Relaxed structures from a DFT study of interstitial Na at the threading mixed (a+c) dislocation in AlN (P63mc)

They can include metastable forms and reference structures, such as a clean host or a free molecule. Learned potentials proposed many of the starting structures, and made any amorphous part.

The defect in the dipole's cell (Al336N336Na, charge +2, net moment 1 μB), relaxed in r2SCAN:
673
Lattice="18.421 -18.8895 1.8583 18.7425 18.8895 -2.6399 0 0 9.9566" pbc="T T T"
N 14.615 14.562 -1.954
N 22.887 11.662 -1.526
N 16.614 11.867 -1.544
N 19.795 11.75 -1.438
Al 27.522 7.203 -1.289
Al 13.454 9.937 -1.28
N 21.585 14.392 -1.267
Al 25.949 9.836 -1.209
Al 14.942 12.814 -1.181
N 18.486 14.51 -1.239
Al 15.103 7.222 -1.07
Al 26.101 4.545 -0.973
Al 24.453 7.195 -1.033
Al 22.878 9.873 -0.98
Al 16.609 9.987 -1.02
Al 24.466 12.515 -0.988
Al 31.019 1.998 -0.869
Al 18.248 7.249 -0.924
Al 21.368 7.217 -0.911
Al 19.771 9.929 -0.914
N 20.431 17.15 -0.938
N 17.37 17.348 -0.873
Al 27.883 1.913 -0.807
Al 16.829 4.535 -0.835
Al 19.953 4.539 -0.788
Al 23.044 4.523 -0.831
Al 21.405 12.583 -0.815
Al 18.26 12.663 -0.822
Al 24.817 1.839 -0.678
Al 34.522 1.148 -0.643
Al 18.662 1.839 -0.601
Al 21.742 1.833 -0.619
Al 20.161 15.335 -0.551
Al 29.637 -0.694 -0.509
Al 26.603 -0.836 -0.44
Al 17.286 15.609 -0.416
Al 28.432 -3.517 -0.16
Al 19.006 18.126 -0.207
Al 9.447 0.464 -0.077
N 7.104 4.411 -0.026
N 31.974 4.692 -0.001
Al 6.57 0.787 0.065
Al 3.52 0.889 0.09
Al 30.22 -6.213 0.226
N 8.825 7.073 0.244
Al 13.164 -3.675 0.264
N 10.366 9.85 0.323
Al 5.45 3.543 0.398
N 10.374 4.265 0.438
Al 8.631 3.431 0.587
N 29.123 4.561 0.614
N 11.962 7.113 0.575
N 27.489 7.203 0.595
N 13.503 9.982 0.642
N 8.72 -4.678 0.674
Al 7.191 6.195 0.674
N 25.916 9.857 0.677
N 7.174 -7.295 0.84
Al 11.759 -6.372 0.77
N 15.12 7.219 0.844
N 15.119 12.868 0.807
N 13.675 4.419 0.918
N 26.087 4.541 0.91
N 24.438 7.199 0.856
N 22.859 9.889 0.913
N 16.641 9.987 0.883
N 24.42 12.554 0.9
Al 10.273 -3.881 1.046
Al 10.362 6.113 0.983
N 18.262 7.242 0.98
N 21.371 7.214 0.985
N 19.775 9.934 0.985
Al 10.26 -9.029 1.071
N 32.771 -0.915 1.107
N 31.16 1.842 1.117
N 27.851 1.932 1.08
N 16.849 4.517 1.073
N 19.97 4.526 1.113
N 23.052 4.512 1.063
Al 29.063 6.36 1.084
Al 11.927 8.963 1.082
Al 27.487 8.98 1.132
N 21.377 12.614 1.082
N 18.284 12.684 1.079
N 5.836 -4.583 1.194
N 24.831 1.821 1.219
Al 30.686 3.757 1.171
Al 13.511 11.835 1.163
Al 8.743 -6.424 1.256
N 34.534 1.349 1.274
N 12.497 1.616 1.309
N 15.595 1.776 1.291
N 18.684 1.82 1.3
N 21.764 1.816 1.28
N 20.068 15.362 1.338
N 29.605 -0.568 1.351
Al 13.557 6.264 1.353
Al 26.002 6.331 1.392
Al 15.066 9.047 1.366
Al 24.415 8.977 1.416
N 17.011 15.461 1.378
N 7.804 -1.973 1.513
N 20.494 -0.889 1.506
N 23.571 -0.892 1.476
N 26.644 -0.856 1.458
Al 12.161 3.445 1.506
Al 27.649 3.726 1.492
Al 18.209 9.046 1.534
Al 16.671 11.786 1.487
Na 32.363 -3.035 1.613
N 4.753 -1.827 1.625
N 11.306 -1.337 1.634
N 14.333 -0.987 1.633
N 17.415 -0.901 1.556
Al 16.71 6.335 1.55
Al 19.834 6.332 1.615
Al 22.933 6.312 1.564
Al 21.329 9.003 1.554
Al 19.824 11.708 1.636
Al 22.914 11.653 1.561
N 22.348 -14.374 1.731
N 19.207 -3.593 1.742
N 22.284 -3.602 1.688
N 25.372 -3.591 1.697
Al 34.383 -0.483 1.74
Al 15.318 3.596 1.683
Al 18.443 3.633 1.75
Al 21.541 3.626 1.743
Al 24.616 3.633 1.665
N 18.941 18.123 1.679
N 19.256 -14.293 1.797
N 24.018 -6.321 1.85
Al 7.401 -3.753 1.758
N 28.515 -3.522 1.768
N 9.417 0.495 1.784
Al 21.583 14.368 1.822
Al 15.411 14.524 1.805
N 20.952 -11.663 1.901
N 24.081 -11.739 1.913
N 22.537 -9.011 1.916
N 20.912 -6.297 1.861
N 16.15 -3.618 1.875
Al 31.327 -0.269 1.871
Al 23.329 0.925 1.916
Al 26.4 0.977 1.859
Al 29.373 1.275 1.858
Al 18.533 14.421 1.865
Al 18.858 -17.921 1.989
N 16.241 -14.174 2.028
N 19.433 -8.961 1.988
N 25.666 -9.049 1.986
N 17.826 -6.286 1.984
N 27.144 -6.293 1.952
Al 4.432 -3.636 2.004
N 6.577 0.826 1.954
Al 14.12 0.845 1.995
N 3.534 0.922 1.989
Al 17.181 0.916 1.971
Al 20.254 0.924 1.952
N 17.88 -11.59 2.057
N 13.138 -3.755 2.128
Al 22.058 -1.787 2.147
Al 25.139 -1.766 2.132
Al 28.262 -1.647 2.108
Al 33.05 2.169 2.146
Al 20.426 17.113 2.145
N 16.346 -8.954 2.207
N 14.766 -6.33 2.234
N 30.293 -6.217 2.153
Al 18.987 -1.782 2.192
Al 11.177 0.526 2.168
Al 17.372 17.256 2.209
Al 20.771 -15.269 2.259
Al 23.839 -4.503 2.331
Al 15.926 -1.808 2.283
Al 9.483 -1.468 2.34
Al 6.371 -1.009 2.295
N 5.471 3.58 2.304
Al 17.74 -15.189 2.401
Al 22.485 -12.607 2.438
N 14.802 -11.58 2.413
Al 20.763 -4.49 2.355
Al 26.92 -4.459 2.38
Al 12.886 -1.964 2.406
Al 3.298 -0.896 2.367
Al 19.411 -12.538 2.519
Al 20.979 -9.881 2.529
Al 24.08 -9.939 2.523
Al 19.386 -7.171 2.539
Al 22.465 -7.208 2.464
Al 25.575 -7.228 2.51
Al 17.712 -4.483 2.462
N 8.657 3.447 2.483
N 13.268 -8.968 2.551
N 11.709 -6.345 2.647
Al 8.208 1.604 2.65
N 7.213 6.215 2.581
Al 27.208 -9.991 2.665
Al 17.916 -9.825 2.687
Al 16.334 -7.173 2.743
Al 28.7 -7.225 2.664
Al 14.703 -4.537 2.684
Al 29.818 -4.533 2.674
Al 2.074 1.85 2.706
Al 5.138 1.756 2.674
Al 16.396 -12.422 2.791
N 11.745 -11.604 2.838
N 10.144 -3.664 2.813
N 10.414 6.117 2.904
Al 14.862 -14.748 3.001
Al 14.85 -9.812 2.995
N 10.211 -9.009 2.951
N 30.58 3.702 2.976
Al 7.11 4.372 3.04
N 29.003 6.321 2.969
N 11.96 8.951 2.998
N 27.438 8.953 3.019
Al 13.29 -7.196 3.082
N 8.689 -6.371 3.134
Al 11.7 -4.553 3.147
N 13.554 11.804 3.085
Al 32.042 4.734 3.189
Al 13.314 -12.426 3.252
N 13.587 6.248 3.262
N 25.954 6.297 3.282
Al 8.793 7.055 3.308
N 15.096 9.029 3.277
N 24.379 8.959 3.306
Al 11.791 -9.846 3.391
N 12.138 3.456 3.396
N 27.582 3.664 3.375
N 18.225 9.024 3.439
Al 10.33 9.83 3.399
N 16.73 11.733 3.4
Al 10.261 -7.253 3.519
Al 10.402 4.28 3.516
N 16.713 6.317 3.456
N 19.819 6.31 3.516
N 22.899 6.287 3.46
N 21.315 8.995 3.451
N 19.834 11.717 3.536
N 22.897 11.659 3.452
N 7.294 -3.665 3.623
N 34.371 -0.583 3.603
N 15.298 3.575 3.589
N 21.504 3.594 3.644
N 24.567 3.594 3.561
Al 11.94 7.104 3.634
N 31.371 -0.296 3.693
N 29.358 1.197 3.717
N 18.415 3.607 3.654
Al 29.154 4.579 3.722
Al 27.514 7.21 3.692
Al 13.486 9.92 3.693
N 15.594 14.424 3.738
N 18.573 14.446 3.744
N 21.598 14.39 3.713
Al 8.844 -4.631 3.793
N 32.377 -3.194 3.816
N 23.288 0.884 3.816
N 26.36 0.932 3.761
Al 25.948 9.841 3.77
N 18.876 -17.848 3.897
Al 7.226 -7.274 3.936
N 4.353 -3.589 3.893
N 14.094 0.809 3.889
N 17.148 0.88 3.87
N 20.216 0.889 3.852
Al 15.107 7.208 3.911
Al 24.449 7.2 3.948
N 22.027 -1.823 4.047
N 25.123 -1.808 4.032
N 28.256 -1.716 4.004
N 11.155 0.555 4.042
N 33.044 2.12 4.016
Al 13.649 4.455 3.98
Al 26.089 4.56 4.01
Al 16.659 9.919 3.956
Al 22.881 9.872 3.998
Al 24.47 12.517 3.99
Al 15.176 12.596 3.951
N 20.437 17.131 4.043
N 18.949 -1.818 4.09
Al 16.829 4.529 4.144
Al 23.039 4.524 4.148
Al 18.26 7.226 4.056
Al 21.371 7.211 4.067
Al 19.787 9.907 4.064
N 17.384 17.218 4.089
N 20.779 -15.232 4.159
N 23.823 -4.529 4.233
N 15.886 -1.849 4.178
N 9.422 -1.362 4.236
Al 32.747 -1.33 4.171
N 6.307 -0.952 4.196
Al 31.21 1.588 4.198
Al 27.821 1.986 4.246
Al 19.954 4.533 4.191
Al 18.308 12.618 4.151
Al 21.417 12.58 4.161
N 17.717 -15.107 4.292
N 22.488 -12.583 4.338
Al 5.854 -4.603 4.293
N 20.73 -4.518 4.251
N 26.94 -4.486 4.285
N 12.868 -2.02 4.284
N 3.234 -0.854 4.263
Al 24.8 1.847 4.304
N 19.392 -12.512 4.412
N 20.963 -9.876 4.425
N 24.084 -9.934 4.427
N 19.352 -7.187 4.433
N 22.45 -7.218 4.364
N 25.584 -7.238 4.417
N 17.666 -4.516 4.353
Al 29.654 -0.545 4.417
Al 34.536 1.112 4.418
Al 12.499 1.682 4.381
Al 15.579 1.805 4.366
Al 18.661 1.837 4.378
Al 21.738 1.832 4.36
Al 20.146 15.315 4.43
Al 17.12 15.396 4.402
N 29.886 -4.559 4.499
Al 26.627 -0.816 4.516
N 8.153 1.673 4.539
N 27.23 -9.993 4.578
N 17.878 -9.833 4.576
N 16.286 -7.193 4.63
N 28.735 -7.228 4.576
N 14.637 -4.577 4.566
Al 7.754 -2.043 4.614
Al 17.398 -0.876 4.634
Al 20.47 -0.871 4.584
Al 23.545 -0.871 4.554
N 5.093 1.802 4.571
N 2.025 1.881 4.603
Al 17.431 -16.893 4.66
N 16.336 -12.448 4.675
Al 4.733 -1.858 4.706
Al 11.279 -1.213 4.728
Al 14.321 -0.942 4.71
N 14.73 -14.943 4.756
Al 22.377 -14.399 4.809
Al 19.191 -3.574 4.823
Al 22.255 -3.586 4.766
Al 25.327 -3.572 4.775
Al 18.971 18.06 4.767
Al 19.309 -14.309 4.885
N 14.805 -9.827 4.876
Al 20.899 -6.285 4.941
Al 23.991 -6.313 4.924
Al 28.391 -3.448 4.881
Al 9.448 0.464 4.901
Al 24.074 -11.751 4.985
Al 20.969 -11.669 4.985
Al 22.528 -9.009 4.993
N 13.229 -7.229 4.965
Al 27.109 -6.294 5.013
N 11.61 -4.635 5.013
Al 16.148 -3.589 4.962
Al 6.574 0.786 5.044
N 7.102 4.408 4.952
N 31.986 4.721 5.039
N 13.275 -12.447 5.125
Al 25.639 -9.055 5.054
Al 19.442 -8.955 5.075
Al 17.829 -6.268 5.07
Al 3.53 0.89 5.073
Al 33.49 3.725 5.127
Al 16.333 -14.204 5.231
Al 17.912 -11.597 5.163
Al 13.164 -3.674 5.242
N 8.818 7.062 5.221
N 11.743 -9.877 5.273
Al 16.374 -8.938 5.299
Al 14.785 -6.302 5.33
Al 30.27 -6.319 5.271
N 10.346 9.819 5.306
N 10.201 -7.287 5.399
Al 5.45 3.542 5.377
N 10.371 4.257 5.414
Al 14.853 -11.568 5.504
N 11.956 7.09 5.549
Al 13.308 -8.965 5.648
Al 8.63 3.427 5.564
N 29.121 4.537 5.608
N 27.494 7.195 5.576
N 13.492 9.911 5.604
Al 11.758 -6.368 5.749
N 8.723 -4.672 5.652
Al 32.528 -3.379 5.678
Al 7.186 6.189 5.653
N 25.919 9.854 5.656
N 7.176 -7.292 5.819
N 15.121 7.198 5.824
N 24.446 7.189 5.837
N 15.126 12.571 5.819
N 13.675 4.411 5.897
N 26.111 4.512 5.899
N 16.662 9.926 5.872
N 22.863 9.885 5.892
N 24.42 12.553 5.879
Al 11.799 -11.604 5.956
Al 10.275 -3.874 6.026
N 32.8 -1.511 6.04
N 31.139 1.85 6.039
N 23.06 4.507 6.043
Al 10.356 6.102 5.961
N 18.271 7.224 5.963
N 21.376 7.21 5.965
N 19.778 9.924 5.968
Al 10.255 -9.021 6.051
N 27.927 1.851 6.138
Al 30.686 3.684 6.075
N 16.851 4.509 6.053
N 19.975 4.52 6.093
Al 29.069 6.341 6.051
Al 11.912 8.932 6.059
Al 27.489 8.974 6.11
N 18.268 12.649 6.063
N 21.375 12.609 6.061
Al 8.744 -6.419 6.234
N 5.84 -4.581 6.173
N 24.845 1.811 6.201
Al 13.445 11.73 6.156
N 29.7 -0.792 6.318
N 34.518 1.098 6.288
N 12.497 1.612 6.288
N 15.595 1.773 6.269
N 18.685 1.818 6.279
N 21.769 1.813 6.26
Al 13.554 6.254 6.333
Al 15.062 9.021 6.348
N 20.057 15.35 6.33
N 16.975 15.395 6.293
N 26.645 -0.878 6.417
Al 26.013 6.313 6.371
Al 24.419 8.971 6.394
Al 15.445 14.329 6.396
N 17.388 -16.903 6.55
N 7.804 -1.97 6.492
N 17.415 -0.903 6.534
N 20.494 -0.891 6.484
N 23.57 -0.896 6.453
Al 12.159 3.44 6.486
Al 27.681 3.671 6.493
Al 16.712 6.326 6.53
Al 22.938 6.307 6.544
Al 18.219 9.023 6.522
Al 21.332 8.999 6.534
Al 16.684 11.702 6.512
Al 22.913 11.65 6.539
N 4.754 -1.827 6.605
N 11.305 -1.34 6.611
N 14.332 -0.988 6.612
Al 24.625 3.623 6.645
Al 19.84 6.325 6.597
Al 19.822 11.704 6.615
N 22.348 -14.374 6.71
Al 7.402 -3.751 6.737
N 19.205 -3.594 6.72
N 22.277 -3.605 6.666
N 25.352 -3.605 6.676
Al 34.34 -0.721 6.706
Al 15.318 3.592 6.662
Al 18.445 3.63 6.729
Al 21.546 3.623 6.724
N 18.91 18.095 6.661
N 19.252 -14.294 6.776
N 20.908 -6.301 6.84
N 24.009 -6.327 6.828
N 28.41 -3.549 6.757
N 9.417 0.496 6.763
Al 26.421 0.949 6.837
Al 29.566 1.062 6.766
Al 18.493 14.424 6.802
Al 21.575 14.365 6.795
N 20.945 -11.666 6.882
N 24.076 -11.743 6.891
N 22.531 -9.015 6.895
N 27.127 -6.317 6.923
N 16.149 -3.619 6.854
N 6.576 0.827 6.933
Al 20.256 0.923 6.931
Al 23.336 0.92 6.896
Al 18.886 -17.915 6.989
N 17.857 -11.609 7.049
N 25.658 -9.06 6.962
N 19.426 -8.968 6.969
N 17.824 -6.286 6.963
Al 4.432 -3.636 6.983
Al 31.207 -1.642 6.997
Al 14.12 0.843 6.974
N 3.533 0.917 6.969
Al 17.181 0.914 6.95
Al 32.887 1.856 6.955
N 16.216 -14.219 7.084
N 13.137 -3.756 7.106
N 31.473 -3.605 7.135
Al 22.056 -1.79 7.125
Al 25.133 -1.777 7.108
Al 28.207 -1.702 7.11
Al 11.176 0.525 7.146
N 33.44 3.656 7.057
Al 20.412 17.111 7.114
Al 20.772 -15.268 7.24
N 16.346 -8.953 7.186
N 30.242 -6.353 7.151
N 14.765 -6.33 7.213
Al 18.986 -1.783 7.171
Al 17.334 17.184 7.164
Al 20.758 -4.493 7.334
Al 23.827 -4.509 7.312
Al 15.925 -1.809 7.261
Al 9.481 -1.466 7.319
Al 6.369 -1.008 7.274
Al 3.29 -0.902 7.344
N 5.468 3.578 7.283
Al 17.74 -15.202 7.402
Al 22.48 -12.608 7.417
N 14.798 -11.572 7.383
Al 22.458 -7.212 7.443
Al 17.71 -4.484 7.441
Al 26.896 -4.487 7.377
Al 29.903 -4.539 7.431
Al 12.885 -1.965 7.385
Al 19.399 -12.543 7.501
Al 20.973 -9.885 7.509
Al 24.074 -9.945 7.501
N 13.269 -8.967 7.531
Al 19.381 -7.177 7.519
Al 25.563 -7.24 7.485
N 8.654 3.446 7.461
Al 27.194 -10.007 7.648
N 11.709 -6.346 7.626
Al 8.207 1.604 7.629
N 7.211 6.213 7.56
Al 17.904 -9.841 7.668
Al 28.668 -7.256 7.668
Al 16.333 -7.175 7.723
Al 14.702 -4.538 7.662
Al 2.06 1.833 7.683
Al 5.134 1.754 7.653
Al 16.349 -12.478 7.779
N 11.758 -11.61 7.833
N 10.143 -3.665 7.794
N 10.213 -9.012 7.931
N 10.41 6.113 7.884
N 29.014 6.302 7.938
Al 14.85 -9.818 7.972
N 30.586 3.611 7.991
Al 7.108 4.371 8.018
N 11.945 8.937 7.977
N 27.441 8.945 7.997
Al 13.29 -7.197 8.06
N 8.689 -6.373 8.113
Al 11.699 -4.556 8.126
Al 32.103 4.638 8.085
N 13.437 11.757 8.061
Al 13.34 -12.447 8.243
N 13.584 6.249 8.243
N 25.964 6.284 8.259
Al 8.792 7.056 8.287
N 15.074 9.047 8.259
N 24.378 8.957 8.284
Al 11.794 -9.852 8.37
N 12.138 3.455 8.376
N 27.611 3.627 8.367
N 16.708 6.325 8.435
N 22.898 6.288 8.439
N 21.303 9.006 8.431
N 18.192 9.067 8.426
Al 10.327 9.842 8.369
Al 10.261 -7.255 8.498
N 24.575 3.586 8.538
Al 10.403 4.281 8.497
N 19.812 6.322 8.497
N 7.292 -3.665 8.602
N 34.381 -0.645 8.575
N 15.299 3.576 8.568
N 18.415 3.61 8.632
N 21.505 3.597 8.623
Al 11.936 7.106 8.613
N 26.379 0.901 8.733
N 29.493 1.019 8.661
N 32.689 1.316 8.721
Al 29.158 4.582 8.698
Al 8.841 -4.633 8.771
N 31.209 -1.559 8.848
N 17.149 0.881 8.848
N 20.218 0.89 8.83
N 23.295 0.883 8.795
N 18.876 -17.9 8.886
Al 7.226 -7.276 8.915
N 4.349 -3.591 8.873
N 14.094 0.809 8.868
Al 31.54 -3.448 9.036
N 22.021 -1.824 9.025
N 25.104 -1.816 9.011
N 28.184 -1.754 9.01
N 11.155 0.554 9.02
Al 13.65 4.458 8.958
N 20.773 -15.245 9.139
N 18.946 -1.819 9.069
N 20.727 -4.52 9.231
N 23.816 -4.534 9.215
N 15.885 -1.85 9.156
N 9.421 -1.361 9.215
N 6.304 -0.952 9.175
N 3.225 -0.856 9.241
N 17.716 -15.182 9.277
N 22.483 -12.588 9.316
N 22.444 -7.223 9.344
Al 5.852 -4.603 9.271
N 17.664 -4.519 9.332
N 26.921 -4.508 9.286
N 12.867 -2.022 9.262
Al 32.68 -0.571 9.286
Al 15.579 1.807 9.344
N 19.383 -12.534 9.392
N 20.958 -9.884 9.405
N 24.079 -9.939 9.406
N 19.348 -7.195 9.412
N 25.569 -7.248 9.395
N 30.002 -4.449 9.373
Al 12.499 1.682 9.359
N 14.637 -4.58 9.545
Al 23.537 -0.873 9.533
N 8.151 1.674 9.518
N 5.088 1.802 9.549
Al 17.385 -16.983 9.608
N 27.223 -9.997 9.561
N 17.869 -9.852 9.556
N 16.283 -7.201 9.61
N 28.704 -7.223 9.579
Al 7.752 -2.042 9.592
Al 17.397 -0.876 9.613
Al 20.467 -0.871 9.563
N 2.009 1.875 9.579
N 16.313 -12.502 9.656
Al 22.252 -3.588 9.745
Al 4.727 -1.858 9.682
Al 11.278 -1.213 9.707
Al 14.321 -0.942 9.688
Al 22.37 -14.404 9.787
Al 19.189 -3.576 9.802
Al 25.326 -3.579 9.751
Al 19.29 -14.336 9.863
N 14.803 -9.849 9.858
N 13.23 -7.236 9.944
Al 20.895 -6.289 9.919
Al 23.984 -6.316 9.902
Al 16.147 -3.59 9.941
Al 24.07 -11.754 9.963
Al 20.96 -11.679 9.961
Al 25.634 -9.059 10.033
Al 22.522 -9.014 9.972
Al 17.827 -6.272 10.048
Al 27.088 -6.303 9.993
N 11.611 -4.64 9.992
Al 16.252 -14.307 10.095
N 13.292 -12.505 10.122
Al 17.892 -11.629 10.125
Al 19.434 -8.966 10.051
N 11.749 -9.892 10.252
Al 16.37 -8.949 10.277
Al 14.784 -6.305 10.309
N 10.202 -7.294 10.377
Al 14.857 -11.596 10.484
Al 13.311 -8.973 10.626
Al 11.81 -11.626 10.919
N 17.359 -16.891 11.5
